Simulation summary

Formula & Case & Functional & Remark & Initial-state O 1s binding-energy shift (relative to its element's mean in the defect-free film) [eV] & Initial-state O 1s binding-energy shift (relative to the same atom without the defect) [eV] \\
\hline
non-crystalline InGaZnO4 formed by cooling at 3 kelvin per picosecond & O atom (bonded to 3 In and 1 Ga; 3.35 Å from the defect) at an O vacancy (charge +2; the missing O was bonded to 3 In; nearest metals In at 2.3 Å, In at 2.6 Å, In at 2.7 Å, Ga at 2.8 Å and Ga at 3.1 Å) & r²SCAN & not checked against measurements; a learned potential made the glass; without the cell's charged background, about 0.2 eV higher per unit of positive charge; with the core hole its sign may differ & 0.34 & 0.12 \\